Task: estimate the r2SCAN + spin-orbit coupling result for Bi₃SCl₇ in P3m1.
Answer: magnitude of the valence-band spin splitting 8 meV, spin splitting Δ_CB 13 meV and spin-splitting coefficient α_CB 0.33 eV Å

Task: estimate the r²SCAN result for Sc₆SbS₅ in C2/m (remark: metallic, and in good metals electrons carry most of the heat).
Answer: B/G ratio 1.76, longitudinal speed of sound 6.49 km s⁻¹, transverse acoustic velocity 3.69 km s⁻¹, average elastic wave velocity v_m 4.11 km s⁻¹, Debye temperature 458 K and theoretical minimum κ_L 1.1 W/m-K

Q: What does r²SCAN give for CoPtSn₄ in R-3m?
A: The lightness (L*) is 78, the a* value is 4, the yellowness (b*) is 2 and the C* (CIELAB color) is 5.

Q: What does r2SCAN+rVV10 give for ordered SnSb₀.₅As₀.₅ in R3m?
A: The Fermi-level DOS projected onto Sn 5s orbitals (per eV per Sn atom) is 0.095, the Fermi-level DOS projected onto Sn 5p orbitals (per eV per Sn atom) is 0.22, the Fermi-level DOS projected onto Sb 5s orbitals (per eV per Sb atom) is 0.016, the Fermi-level DOS projected onto Sb 5p orbitals (per eV per Sb atom) is 0.58, the Fermi-level DOS projected onto As 4s orbitals (per eV per As atom) is 0.035 and the Fermi-level DOS projected onto As 4p orbitals (per eV per As atom) is 0.30.